First-principles data

r2SCAN meta-GGA predicts that Cl on O's site next to Zr on Al's site in alpha-Al2O3 (R-3c) has a minimum energy found with respect to the nearest pair for charge +2 and defect–defect distance 3.22 Å of -0.13 eV, a minimum energy found with respect to the nearest pair for charge +2 and defect–defect distance 3.43 Å of -0.12 eV, a minimum energy found with respect to the nearest pair for charge +2 and defect–defect distance 3.56 Å of 0.01 eV, a minimum energy found with respect to the nearest pair for charge +2 and defect–defect distance 3.86 Å of 0.01 eV, a minimum energy found with respect to the nearest pair for charge +2 and defect–defect distance 4.16 Å of 0.05 eV and a minimum energy found with respect to the nearest pair for charge +2 and defect–defect distance 4.33 Å of 0.05 eV.
r2SCAN meta-GGA predicts that a tetragonal Ge2Ru2Sr(1 0 1) slab (I4/mmm) (terminated by Ge over Ru) has an isotropic surface stress f (tensile positive) of -0.1 N/m.
r2SCAN meta-GGA gives a tetragonal Ag5O4PTe(0 0 1) slab (P4/nmm) (terminated by Te over 4 Ag) an E_surf of 0.29 J/m².
r2SCAN+U gives an orthorhombic CrCuF7Na2(0 0 1) slab (Pnma) (terminated by 2 F over NaCr, from the bulk band edges) an E_vac − E_VBM of 5.63 eV.